Computed values

compound & theory & remark & result \\
\hline
glassy Si–Zr–O–N (30.4 at.% Si, 8.6 at.% Zr, 27.5 at.% O and 33.6 at.% N) & r²SCAN+rVV10 & a learned potential made the glass & ρ 3.403 g/cm3; modulus of elasticity 151 GPa; mean coordination of the cations 4.39; bond length (mean) 1.828 Å; formation energy -1.97 eV/atom \\
glassy Ti12.3Nb10.9Ga10O66.8 & r²SCAN+rVV10 & a learned potential made the glass & ρ 4.503 g/cm3; modulus of elasticity 99.7 GPa; mean coordination of the cations 5.32; bond length (mean) 1.937 Å; formation energy -2.79 eV/atom \\
glassy GeTe (atomic ratio Ge:Te = 33:67) & r²SCAN+rVV10 & a learned potential made the glass & ρ 5.430 g/cm3; modulus of elasticity 22.8 GPa; mean coordination number 2.72; bond length (mean) 2.681 Å; formation energy 0.0559 eV/atom \\
glassy Ta21.2Ti5.1Ge3.6O70.2 & r²SCAN+rVV10 & a learned potential made the glass & ρ 6.468 g/cm3; modulus of elasticity 85.8 GPa; mean coordination of the cations 5.35; bond length (mean) 1.924 Å; formation energy -2.91 eV/atom \\
glassy Sn22.8Ga6.6Mg2.8W2.4O65.5 & r²SCAN+rVV10 & a learned potential made the glass & ρ 6.294 g/cm3; modulus of elasticity 126 GPa; mean coordination of the cations 5.60; bond length (mean) 2.026 Å; formation energy -1.89 eV/atom \\
glassy Si–B–Ca–O–N (23.5 at.% Si, 8.5 at.% B, 8.5 at.% Ca, 42.3 at.% O and 17.3 at.% N) & r²SCAN+rVV10 & a learned potential made the glass & ρ 2.636 g/cm3; modulus of elasticity 91.7 GPa; mean coordination of the cations 4.25; bond length (mean) 1.862 Å; formation energy -2.40 eV/atom \\
amorphous Al82La10Y8 oxynitride with 32% N & r²SCAN+rVV10 & a learned potential made the glass & ρ 3.757 g/cm3; modulus of elasticity 150 GPa; mean coordination of the cations 4.65; bond length (mean) 1.993 Å; formation energy -2.67 eV/atom \\
glassy Zn16.5In14.9Sn9.9O58.7 & r²SCAN+rVV10 & a learned potential made the glass & ρ 6.422 g/cm3; modulus of elasticity 109 GPa; mean coordination of the cations 5.21; bond length (mean) 2.083 Å; formation energy -1.70 eV/atom \\
glassy GeAsTeSe (atomic ratio Ge:As:Te:Se = 41:20:31:8) & r²SCAN+rVV10 & a learned potential made the glass & ρ 5.204 g/cm3; modulus of elasticity 31.3 GPa; mean coordination number 3.02; bond length (mean) 2.577 Å; formation energy 0.0498 eV/atom \\
glassy Hf17.3Ti16O66.7 & r²SCAN+rVV10 & a learned potential made the glass & ρ 7.001 g/cm3; modulus of elasticity 120 GPa; mean coordination of the cations 6.08; bond length (mean) 2.033 Å; formation energy -3.51 eV/atom \\
glassy Al–B–Si–O–N (16.6 at.% Al, 11.6 at.% B, 10.4 at.% Si, 58.4 at.% O and 3.1 at.% N) & r²SCAN+rVV10 & a learned potential made the glass & ρ 2.498 g/cm3; modulus of elasticity 81.6 GPa; mean coordination of the cations 3.87; bond length (mean) 1.656 Å; formation energy -2.80 eV/atom \\
glassy La13.1Zr13.1Al11.2O62.6 & r²SCAN+rVV10 & a learned potential made the glass & ρ 5.234 g/cm3; modulus of elasticity 111 GPa; mean coordination of the cations 6.03; bond length (mean) 2.215 Å; formation energy -3.59 eV/atom \\